r²SCAN predicts that AlScSr₂S₅ in Cmc2₁ (at 300 K) has a frequency at which the normalised accumulated lattice thermal conductivity for 100 nm crystallites reaches 50% of 74 cm⁻¹ and a frequency at which the normalised accumulated lattice thermal conductivity for 100 nm crystallites reaches 90% of 214 cm⁻¹.
r²SCAN predicts that MgCd2O3 in Cc has a largest longitudinal piezoelectric stress constant of 1.03 C/m², a largest longitudinal piezoelectric charge coefficient of 12.0 pC/N, a highest shear-mode piezoelectric charge coefficient of 21.1 pC/N, a hydrostatic piezoelectric strain coefficient (magnitude) of 0.6 pC/N, a max. longitudinal piezo voltage constant g of 125 mV m/N and a max. coupling kt² of 7.6 %.